First-principles data

SnAgTe₂ (R-3m) | r2SCAN+rVV10 | average Bader charge of Ag 0.20 e | average Bader charge of Sn 0.74 e | average Bader charge of Te -0.47 e
Al₉La₂Ca (R-3m) | r²SCAN | average Bader charge of Ca 1.34 e | average Bader charge of La 1.08 e | average Bader charge of Al -0.39 e
NiB₄ (Cm) | r²SCAN | average Bader charge of Ni 0.32 e | average Bader charge of B -0.08 e
Pt₆Sr₂GeSi (C2/m) | r²SCAN | average Bader charge of Sr 1.48 e | average Bader charge of Pt -0.80 e | average Bader charge of Ge 0.49 e | average Bader charge of Si 1.38 e
C₁₁H₁₆Cl₂N₂OPdS (P-1) | r2SCAN+rVV10 | average Bader charge of N -1.14 e | average Bader charge of H 0.07 e | average Bader charge of Pd 0.60 e | average Bader charge of C 0.24 e | average Bader charge of O -1.12 e | average Bader charge of S 0.14 e
NpCl₄F (I4/m) | r2SCAN+rVV10 | average Bader charge of Np 2.51 e | average Bader charge of Cl -0.45 e | average Bader charge of F -0.72 e
TlMgPuCl6 (P-31c) | r2SCAN+U | average Bader charge of Tl 0.81 e | average Bader charge of Mg 1.74 e | average Bader charge of Pu 2.07 e | average Bader charge of Cl -0.77 e
C₄H₅N₃O₄S (P2₁/c) | r2SCAN+rVV10 | average Bader charge of C 1.26 e | average Bader charge of H 0.50 e | average Bader charge of O -1.24 e | average Bader charge of N -0.99 e | average Bader charge of S 0.41 e
NbCoSe₄ (Pmn2₁) | r2SCAN+rVV10 | average Bader charge of Co 0.45 e | average Bader charge of Nb 1.67 e | average Bader charge of Se -0.53 e
CaNbNi10 (Pmmm) | r²SCAN | average Bader charge of Ca 1.35 e | average Bader charge of Nb 1.42 e | average Bader charge of Ni -0.28 e
Cu9V4O18Cl2 (P-1) | r2SCAN+U | average Bader charge of Cu 1.26 e | average Bader charge of V 2.30 e | average Bader charge of O -1.06 e | average Bader charge of Cl -0.71 e
In₄Ba (I4/mmm) | r²SCAN | average Bader charge of Ba 1.27 e | average Bader charge of In -0.32 e
CuCa₂Sr (Cmcm) | r²SCAN | average Bader charge of Sr 1.03 e | average Bader charge of Ca 0.75 e | average Bader charge of Cu -2.53 e
WMoNi2P4 (P-6m2) | r²SCAN | average Bader charge of W 1.05 e | average Bader charge of Mo 0.91 e | average Bader charge of Ni 0.21 e | average Bader charge of P -0.59 e
sulvanite-type Cu3VTe4 (P-43m) | r2SCAN+rVV10 | average Bader charge of Cu 0.14 e | average Bader charge of V 1.17 e | average Bader charge of Te -0.40 e
Ga₂BaSe₄ (Cccm) | r2SCAN+rVV10 | average Bader charge of Ba 1.50 e | average Bader charge of Ga 1.08 e | average Bader charge of Se -0.92 e
MoSi2-type AlAu₂ (I4/mmm) | r²SCAN | average Bader charge of Au -0.98 e | average Bader charge of Al 1.95 e
Rh₂Ca₃Sr₂ (C2/m) | r²SCAN | average Bader charge of Sr 1.10 e | average Bader charge of Ca 1.01 e | average Bader charge of Rh -2.62 e
CoHf₃B₇ (Cmcm) | r²SCAN | average Bader charge of Hf 1.68 e | average Bader charge of Co 0.22 e | average Bader charge of B -0.75 e
La2Cu4Ga3Si (P-4m2) | r²SCAN | average Bader charge of La 1.53 e | average Bader charge of Cu -0.49 e | average Bader charge of Ga -0.23 e | average Bader charge of Si -0.38 e
Ni₂YbSi₂ (I4/mmm) | r²SCAN | average Bader charge of Yb 1.50 e | average Bader charge of Ni -0.59 e | average Bader charge of Si -0.16 e
Hf₂Y₂O₅S₂ (I4/mmm) | r²SCAN | average Bader charge of Y 2.15 e | average Bader charge of Hf 2.68 e | average Bader charge of O -1.39 e | average Bader charge of S -1.36 e
RhRu₂Ti₃ (P4/mmm) | r²SCAN | average Bader charge of Ti 1.45 e | average Bader charge of Ru -1.46 e | average Bader charge of Rh -1.43 e
PtAg15 (P-6m2) | r²SCAN | average Bader charge of Pt -0.53 e | average Bader charge of Ag 0.04 e
YAtBr2 (C2/m) | r2SCAN+rVV10 | average Bader charge of Y 2.03 e | average Bader charge of At -0.60 e | average Bader charge of Br -0.71 e
C₁₄H₁₀BrMnN₂O₃S (P-1) | r2SCAN+rVV10 | average Bader charge of Br -0.60 e
In₂HgNa₂Br₆ (C2/m) | r2SCAN+rVV10 | average Bader charge of Na 0.88 e | average Bader charge of Hg 0.00 e | average Bader charge of In 1.05 e | average Bader charge of Br -0.64 e
U₃SrK₄O₁₂ (Im-3m) | r²SCAN | average Bader charge of K 0.87 e | average Bader charge of Sr 1.64 e | average Bader charge of U 2.99 e | average Bader charge of O -1.17 e
CuPd₂Ge₄ (R-3m) | r²SCAN | average Bader charge of Pd -0.49 e | average Bader charge of Cu -0.02 e | average Bader charge of Ge 0.25 e
AgPd₁₄Sb (P4/mmm) | r²SCAN | average Bader charge of Pd -0.06 e | average Bader charge of Ag 0.15 e | average Bader charge of Sb 0.74 e
Pb₂TcTh₆ (P-62m) | r²SCAN | average Bader charge of Th 0.82 e | average Bader charge of Tc -1.83 e | average Bader charge of Pb -1.54 e
MoTa₄Ba₃O₁₅ (P4/mbm) | r2SCAN+U | average Bader charge of Ba 1.63 e | average Bader charge of Ta 3.03 e | average Bader charge of Mo 2.39 e | average Bader charge of O -1.29 e